formula & space group & system & method & remark & result \\
\hline
monoclinic Ga$_2$O$_3$ & - & Li-Si pair (Li$_{Ga}$–Si$_{Ga}$), charge 0, spin 1/2, on the Ga site with 4 O at a mean 1.84 Å and the Ga site with 4 O at a mean 1.84 Å, about C1 symmetry, nucleus: O with 3 Ga at 1.85 to 1.99 Å, 2.53 Å from the atom with the most spin & DD-PBE0 on HSE06 geometries & - & isotropic ¹⁷O hyperfine coupling a -28.7 MHz; axial ¹⁷O hyperfine coupling b (A∥ = a + 2b) -19.1 MHz; quadrupole coupling eQVzz/h of ¹⁷O 3.97 MHz; net spin on the atom (in its Voronoi cell) 0.106 electrons \\
sapphire (Al$_2$O$_3$) & - & C-Y pair (C$_{O}$–Y$_{Al}$), charge 0, spin 1, about C1 symmetry, nucleus: O with 3 Al at 1.83 to 2.02 Å and 1 Y at 2.26 Å, 2.69 Å from the atom with the most spin & PBEsol on HSE06 geometries & - & isotropic ¹⁷O hyperfine coupling a -10.9 MHz; axial ¹⁷O hyperfine coupling b (A∥ = a + 2b) -4.87 MHz; quadrupole coupling eQVzz/h of ¹⁷O 2.59 MHz; net spin on the atom (in its Voronoi cell) 0.060 electrons \\
MgO & - & Ga-Sc pair (Ga$_{Mg}$–Sc$_{Mg}$), charge +1, spin 1/2, about C2v symmetry, nucleus: O with 1 Ga at 2.02 Å and 5 Mg at 2.11 to 2.15 Å, 2.02 Å from the atom with the most spin, mean of 2 alike & DFT-HSE06 & this charge is never the stable one & isotropic ¹⁷O hyperfine coupling a -87.4 MHz; axial ¹⁷O hyperfine coupling b (A∥ = a + 2b) -8.63 MHz; quadrupole coupling eQVzz/h of ¹⁷O -1.95 MHz; field-gradient asymmetry η 0.06; net spin on the atom (in its Voronoi cell) 0.057 electrons; net s spin on the atom (in its PAW sphere) 0.010 electrons \\
monoclinic HfO$_2$ & - & C-Lu pair (C$_{O}$–Lu$_{Hf}$), charge 0, spin 1/2, on the O site with 3 Hf at a mean 2.08 Å, about C1 symmetry, nucleus: O with 3 Hf at 2.04 to 2.13 Å, 2.72 Å from the atom with the most spin & r²SCAN on HSE06 geometries & in a test radical the isotropic part was over 25% off the all-electron value & isotropic ¹⁷O hyperfine coupling a -11.5 MHz; axial ¹⁷O hyperfine coupling b (A∥ = a + 2b) -4.54 MHz \\
quartz (SiO$_2$) & P3$_2$21 & Hf-Hf pair (Hf$_{Si}$–Hf$_{Si}$), charge -1, spin 1/2, about C1 symmetry, nucleus: O with 1 Si at 1.59 Å and 1 Hf at 1.96 Å, 4.62 Å from the atom with the most spin & PBEsol on HSE06 geometries & - & isotropic ¹⁷O hyperfine coupling a -25.9 MHz; axial ¹⁷O hyperfine coupling b (A∥ = a + 2b) -3.32 MHz; quadrupole coupling eQVzz/h of ¹⁷O -2.65 MHz; net spin on the atom (in its Voronoi cell) 0.023 electrons \\
monoclinic ZrO$_2$ & - & Hf-Ti pair (Hf$_{Zr}$–Ti$_{Zr}$), charge -2, spin 1, about C1 symmetry, nucleus: O with 2 Zr at 1.98 to 2.06 Å and 1 Ti at 2.15 Å, 2.15 Å from the atom with the most spin & r²SCAN on HSE06 geometries & in a test radical the isotropic part was over 25% off the all-electron value & isotropic ¹⁷O hyperfine coupling a 1.01 MHz; axial ¹⁷O hyperfine coupling b (A∥ = a + 2b) 0.33 MHz \\
rutile TiO$_2$ & P4$_2$/mnm & Tc-on-Ti substitution, charge +2, spin 1/2, about C2 symmetry, nucleus: O with 3 Ti at 1.90 to 2.04 Å, 3.57 Å from the atom with the most spin, mean of 2 alike & r²SCAN on HSE06 geometries & in a test radical the isotropic part was over 25% off the all-electron value & isotropic ¹⁷O hyperfine coupling a -0.07 MHz; axial ¹⁷O hyperfine coupling b (A∥ = a + 2b) -0.64 MHz \\
zircon-type ZrSiO$_4$ & - & Y-Y pair (Y$_{Zr}$–Y$_{Zr}$), charge -1, spin 1/2, about Cs symmetry, nucleus: O with 1 Si at 1.62 Å, 1 Zr at 2.11 Å and 1 Y at 2.39 Å, 2.85 Å from the atom with the most spin, mean of 2 alike & PBEsol on HSE06 geometries & - & isotropic ¹⁷O hyperfine coupling a -2.12 MHz; axial ¹⁷O hyperfine coupling b (A∥ = a + 2b) -6.97 MHz; quadrupole coupling eQVzz/h of ¹⁷O -2.82 MHz; net spin on the atom (in its Voronoi cell) 0.044 electrons \\
hexagonal La$_2$O$_3$ & - & Hf-O pair (Hf$_{La}$–O$_{i}$), charge 0, spin 1/2, about Cs symmetry, nucleus: O with 1 O at 2.13 Å and 5 La at 2.42 to 2.97 Å, with the most spin & PBEsol on HSE06 geometries & this charge is never the stable one & isotropic ¹⁷O hyperfine coupling a -75.1 MHz; axial ¹⁷O hyperfine coupling b (A∥ = a + 2b) -65.6 MHz; quadrupole coupling eQVzz/h of ¹⁷O -6.53 MHz; net spin on the atom (in its Voronoi cell) 0.441 electrons \\
HfZrO4 & Pc & C on O's site next to Y on Hf's site, polar orthorhombic phase, Hf and Zr in alternate (001) planes, charge 0, spin 1/2, on the O site with 2 Hf and 2 Zr at a mean 2.19 Å, about C1 symmetry, nucleus: O with 2 Zr at 2.03 to 2.17 Å and 1 Hf at 2.11 Å, 2.69 Å from the atom with the most spin & r²SCAN on HSE06 geometries & this charge is never the stable one; in a test radical the isotropic part was over 25% off the all-electron value & isotropic ¹⁷O hyperfine coupling a -14.3 MHz; axial ¹⁷O hyperfine coupling b (A∥ = a + 2b) -5.39 MHz \\